Compound, Space group, Method, Result
Na2Ca2NpO6, C2/m, r2SCAN+U, average net Bader charge per Na atom 0.88 e; average net Bader charge per Ca atom 1.56 e; average net Bader charge per Np atom 2.73 e; average net Bader charge per O atom -1.27 e
Nb4AuB2S, P-6m2, DFT (r2SCAN), average net Bader charge per Nb atom 1.38 e; average net Bader charge per Au atom -1.03 e; average net Bader charge per B atom -1.63 e; average net Bader charge per S atom -1.24 e
Li3CdSi, Cmcm, DFT (r2SCAN), average net Bader charge per Li atom 0.85 e; average net Bader charge per Cd atom -0.62 e; average net Bader charge per Si atom -1.93 e
BiZrS2, R-3m, DFT (r2SCAN), average net Bader charge per Bi atom 0.40 e; average net Bader charge per Zr atom 1.99 e; average net Bader charge per S atom -1.20 e
Pb2BrF3, C2/m, DFT (r2SCAN), average net Bader charge per Pb atom 1.53 e; average net Bader charge per Br atom -0.71 e; average net Bader charge per F atom -0.78 e
Bi2MgTe4, R-3m, r2SCAN+rVV10, average net Bader charge per Bi atom 0.81 e; average net Bader charge per Mg atom 1.62 e; average net Bader charge per Te atom -0.81 e
GdCuW2O8, P-1, DFT (r2SCAN), average net Bader charge per Gd atom 2.29 e; average net Bader charge per Cu atom 0.86 e; average net Bader charge per W atom 3.04 e; average net Bader charge per O atom -1.15 e
BaPdPt2Si2, P-3m1, DFT (r2SCAN), average net Bader charge per Ba atom 1.32 e; average net Bader charge per Pd atom -0.14 e; average net Bader charge per Pt atom -1.48 e; average net Bader charge per Si atom 0.89 e
trithallium lead pentabromide, P212121, r2SCAN+rVV10, average net Bader charge per Tl atom 0.68 e; average net Bader charge per Pb atom 1.20 e; average net Bader charge per Br atom -0.65 e
Mg4Ag3Au, R-3m, DFT (r2SCAN), average net Bader charge per Mg atom 1.57 e; average net Bader charge per Ag atom -1.37 e; average net Bader charge per Au atom -2.17 e
C14H24N2O16S2, P-1, r2SCAN+rVV10, average net Bader charge per C atom 0.29 e; average net Bader charge per H atom 0.48 e; average net Bader charge per O atom -1.30 e; average net Bader charge per N atom -0.83 e; average net Bader charge per S atom 3.38 e
Y2CoCuGe4, Amm2, DFT (r2SCAN), average net Bader charge per Y atom 1.71 e; average net Bader charge per Co atom -0.55 e; average net Bader charge per Cu atom -0.45 e; average net Bader charge per Ge atom -0.60 e
PuNbO4, C2/c, r2SCAN+U, average net Bader charge per Pu atom 2.23 e; average net Bader charge per Nb atom 2.78 e; average net Bader charge per O atom -1.25 e
Sc3CuAl, Cmcm, DFT (r2SCAN), average net Bader charge per Sc atom 1.16 e; average net Bader charge per Cu atom -1.47 e; average net Bader charge per Al atom -1.71 e
La3CuGe2, Pnma, DFT (r2SCAN), average net Bader charge per La atom 1.27 e; average net Bader charge per Cu atom -0.59 e; average net Bader charge per Ge atom -1.61 e
Cs3RbMg2Br8, P-3m1, r2SCAN+rVV10, average net Bader charge per Cs atom 0.88 e; average net Bader charge per Rb atom 0.82 e; average net Bader charge per Mg atom 1.69 e; average net Bader charge per Br atom -0.85 e
Y5Ni2Zn, I4/mcm, DFT (r2SCAN), average net Bader charge per Y atom 1.26 e; average net Bader charge per Ni atom -2.06 e; average net Bader charge per Zn atom -2.12 e
C14H12Cl2OS, P1, r2SCAN+rVV10, average net Bader charge per C atom -0.03 e; average net Bader charge per H atom 0.08 e; average net Bader charge per O atom -1.33 e; average net Bader charge per S atom 1.35 e; average net Bader charge per Cl atom -0.25 e
Cs2TlBiO4, I-4, DFT (r2SCAN), average net Bader charge per Cs atom 0.84 e; average net Bader charge per Tl atom 1.37 e; average net Bader charge per Bi atom 1.81 e; average net Bader charge per O atom -1.21 e
LiTl2IrCl6, P-3m1, r2SCAN+rVV10, average net Bader charge per Li atom 0.91 e; average net Bader charge per Tl atom 0.79 e; average net Bader charge per Ir atom 1.00 e; average net Bader charge per Cl atom -0.58 e
C6H6AgNO4, P21/c, r2SCAN+rVV10, average net Bader charge per Ag atom 0.65 e; average net Bader charge per C atom 0.43 e; average net Bader charge per O atom -1.08 e; average net Bader charge per N atom -0.72 e; average net Bader charge per H atom 0.30 e
Zr2RuZn, P4/mmm, DFT (r2SCAN), average net Bader charge per Zr atom 1.39 e; average net Bader charge per Ru atom -1.70 e; average net Bader charge per Zn atom -1.08 e
BaRhS2, Cmcm, r2SCAN+rVV10, average net Bader charge per Ba atom 1.50 e; average net Bader charge per Rh atom 0.31 e; average net Bader charge per S atom -0.91 e
SrI2·6H2O, P321, r2SCAN+rVV10, average net Bader charge per Sr atom 1.72 e; average net Bader charge per O atom -1.25 e; average net Bader charge per H atom 0.59 e; average net Bader charge per I atom -0.68 e
lanthanum aluminate, C2/c, DFT (r2SCAN), average net Bader charge per La atom 2.18 e; average net Bader charge per Al atom 2.55 e; average net Bader charge per O atom -1.58 e
AlCr2VO6, R3, r2SCAN+U, average net Bader charge per Al atom 2.59 e; average net Bader charge per Cr atom 1.86 e; average net Bader charge per V atom 1.95 e; average net Bader charge per O atom -1.38 e
Sr2Au3Sn, Pmm2, DFT (r2SCAN), average net Bader charge per Sr atom 1.44 e; average net Bader charge per Au atom -0.89 e; average net Bader charge per Sn atom -0.20 e
C12H16ClCuN4O5, P-1, r2SCAN+rVV10, average net Bader charge per N atom -0.85 e; average net Bader charge per H atom 0.07 e; average net Bader charge per Cu atom 0.83 e; average net Bader charge per C atom 0.29 e; average net Bader charge per O atom -1.08 e; average net Bader charge per Cl atom 3.30 e
Cs2K3CuSb2, R-3m, r2SCAN+rVV10, average net Bader charge per Cs atom 0.65 e; average net Bader charge per K atom 0.73 e; average net Bader charge per Cu atom -0.31 e; average net Bader charge per Sb atom -1.59 e
Nb2VTe4Se2, P3m1, r2SCAN+rVV10, average net Bader charge per Nb atom 1.18 e; average net Bader charge per V atom 1.39 e; average net Bader charge per Te atom -0.57 e; average net Bader charge per Se atom -0.73 e
CaCuAs, P63/mmc, DFT (r2SCAN), average net Bader charge per Ca atom 1.44 e; average net Bader charge per Cu atom -0.14 e; average net Bader charge per As atom -1.30 e
Mg6CuZn, I4/mmm, DFT (r2SCAN), average net Bader charge per Mg atom 0.72 e; average net Bader charge per Cu atom -2.19 e; average net Bader charge per Zn atom -2.13 e